Simulation summary

crystal  symmetry  case  theory  remark  result
Al₂HfSc₄  R3̄m  -  LDA  -  electronic density of states near the Fermi level (within about 0.2 eV) 1.193 states/eV per atom
Ni₃RhSe₈  P3̄m1  neutral Se-on-Ni antisite defect (Se_Ni), 36-atom cell, from the pure elements  r²SCAN+rVV10  doubtful: it includes the strain energy of another functional's geometry  formation enthalpy 1.83 eV
AlIn₄AsSb₄  P1  Mg substituting for In (Mg_In) (site 2 of 4), 1 in 12  r²SCAN  doubtful  substitutional energy 0.10 eV
InTi₂N MAX phase  -  -  HSE  -  electronic density of states near the Fermi level (within about 0.4 eV) 0.352 states/eV per atom